PtGeS (space group Pca21); r²SCAN+rVV10; net spin moment: 0.00 μ_B/atom
AlNb3B8 (space group P6/mmm); r²SCAN; net spin moment: 0.00 μ_B/atom
Ni6La6P17 (space group I-43m); r²SCAN; net spin moment: 0.00 μ_B/atom
Hf3CAs (space group Cmcm); r²SCAN; net spin moment: 0.00 μ_B/atom
Ga3ZnY4 (space group Imm2); r²SCAN; net spin moment: 0.12 μ_B/atom
Zr2S3 (space group Fddd); r²SCAN; net spin moment: 0.00 μ_B/atom
alpha-BiBO; r²SCAN; net spin moment: 0.00 μ_B/atom
TiCa6O8 (space group Fm-3m); r²SCAN+rVV10; net spin moment: 0.00 μ_B/atom
AgRh2La6 (space group P-31m); r²SCAN; net spin moment: 0.00 μ_B/atom
ThSmN2 (space group R-3m); r²SCAN+rVV10 (remark: 4f moments left out); net spin moment: 0.00 μ_B/atom
Sb4S3 (space group R-3m); r²SCAN+D4; net spin moment: 0.00 μ_B/atom
BaPtZn3 (space group Imma); r²SCAN; net spin moment: 0.00 μ_B/atom
Ni2VP3 (space group Pmc21); r²SCAN; net spin moment: 0.00 μ_B/atom
NaCl-type lutetium mononitride; r²SCAN; net spin moment: 0.00 μ_B/atom
Sc5Si4 (space group Cmce); r²SCAN; net spin moment: 0.00 μ_B/atom
ScHf2NbCo8 (space group R3m); r²SCAN; net spin moment: 0.71 μ_B/atom
CdInPS (space group R3m); HSE06+D3; net spin moment: 0.00 μ_B/atom
Au3Sr2As (space group Fmmm); r²SCAN; net spin moment: 0.00 μ_B/atom
Pt6ZrTb (space group P4/mmm); r²SCAN (remark: 4f moments left out); net spin moment: 0.00 μ_B/atom
CdLiRbTe2 (space group I-4m2); r²SCAN+rVV10; net spin moment: 0.00 μ_B/atom
Mo2Si (space group P-31m); r²SCAN; net spin moment: 0.00 μ_B/atom
praseodymium pentaphosphide (space group P21/m); r²SCAN (remark: 4f moments left out); net spin moment: 0.00 μ_B/atom
scandium tellurate (space group P212121); r²SCAN; net spin moment: 0.00 μ_B/atom
Cr3B4 (space group Immm); r²SCAN; net spin moment: 0.00 μ_B/atom